First-principles data

formula, system, theory, remark, result
"CuInP2S6 (monolayer, structure type CuInP2S6)", "biaxial strain: +4%, relaxed, initial structure: polar, dipole: up", r²SCAN+rVV10, not checked against measurements, shortest In–S bond length for 6-coordinate In 2.61 Å; longest In-S distance for 6-coordinate In 2.81 Å; Cu-S distance (Cu with 3 neighbors) 2.26 Å
In2S3 monolayer in the α-In2Se3 structural family, "uniform polarization reversal at fixed lattice, at the transition state", r²SCAN+rVV10, not checked against measurements, shortest In–S bond length for 6-coordinate In 2.51 Å; longest In-S distance for 6-coordinate In 2.96 Å; shortest In–S bond length for 4-coordinate In 2.41 Å; longest In-S distance for 4-coordinate In 2.53 Å